{"formula": "orthorhombic barium iodide", "sg": "Pnma", "case": "(001) slab, 10.8 Å thin film", "xc": "GGA-PBE", "calculated smallest direct gap [eV]": 4.121}
{"formula": "BiK3O3", "sg": "P2_13", "xc": "GGA-PBEsol", "elastic constant C44 [GPa]": 10.54, "Poisson's ratio (Hill average)": 0.284}
{"formula": "ordered Al0.5Ga0.5As", "sg": "Cm", "case": "Hg_Ga defect (site 3 of 3), 1 in every 9 substituted", "xc": "revPBE+D3(BJ)", "calculated widest gap near the Fermi level [eV]": 0.802, "calculated gap between filled and empty levels [eV]": 0.000}
{"formula": "Cd4HgSe3Te2", "sg": "Cm", "xc": "GGA-PBEsol", "volume [Å³/atom]": 30.7}
{"formula": "S4Se2Zr3", "sg": "C2/m", "xc": "PBE+D3(BJ)", "density [g/cm³]": 4.548, "mean distance to the nearest neighbour [Å]": 2.576, "lattice constant a [Å]": 13.31, "lattice constant b [Å]": 3.670, "lattice constant c [Å]": 8.626, "β of the conventional cell [°]": 104.2}
{"formula": "FeNiSe2", "sg": "P-3m1", "xc": "MACE-MPA-0 (machine-learned potential)", "volume [Å³/atom]": 15.8}
{"formula": "Al3Pt5", "sg": "Pbam", "case": "Pb_Al defect (next to 4 Al and 8 Pt), 1 in every 12 substituted", "xc": "GGA-PBE", "density of states within about 0.4 eV of the Fermi level [states/eV per atom]": 0.308}
{"formula": "Cs2MnS2", "sg": "Ibam", "xc": "r²SCAN", "largest spin moment on one atom [μB]": 4.278}
{"formula": "Br12Cs3Pb4Tl", "sg": "Pm", "xc": "GGA-PBE", "mean distance from Cs to its 9 nearest neighbours [Å]": 3.842, "mean distance from Tl to its 9 nearest neighbours [Å]": 3.711}
{"formula": "L10 FeNi", "sg": "P4/mmm", "case": "(110) slab, 5.2 Å thin film", "xc": "r²SCAN", "work function [eV]": 4.65}
{"formula": "3C-SiC", "sg": "F-43m", "case": "(110) surface, 14.0 Å film, hydrogen-capped", "xc": "HSE06@PBE", "electron affinity [eV]": 3.03}
{"formula": "ordered W0.5Mo0.5O3", "sg": "Pm", "case": "atomically thin sheet, number of layers: 1", "xc": "HSE06@PBE", "remark": "doubtful", "electron affinity [eV]": 6.56}
{"formula": "CsOs2O6", "sg": "I41/amd", "case": "Cl substituting for O, 1 in 24", "xc": "r²SCAN", "density of states within about 0.4 eV of the Fermi level [states/eV per atom]": 0.516}
{"formula": "dizirconium silicide (Zr2Si)", "sg": "I4/mcm", "xc": "AM05", "calculated band gap [eV]": 0.00, "expt.": "band gap = 0 eV (tetragonal, metallic, no gap)"}
{"formula": "niobium pentoxide (Nb2O5)", "sg": "Cmcm", "xc": "GGA-PBE", "remark": "doubtful: it includes the strain energy of another functional's geometry", "formation energy [eV/atom]": -2.66, "expt.": "Nb2O5 (phase not stated): formation enthalpy = -1940 kJ/mol, or -2.87 eV/atom (298 K)"}
{"formula": "InGa2Al2As5", "sg": "R3m", "xc": "GGA-PBEsol", "shear modulus (Hill average) [GPa]": 37.04, "Young's modulus (Hill average) [GPa]": 94.04, "elastic constant C11 [GPa]": 123.3, "elastic constant C12 [GPa]": 42.81}